DFT results

formula  space group  functional  volume [Å³/atom]
Ca2TiSnO6  Fm-3m, #225  r2SCAN  12.2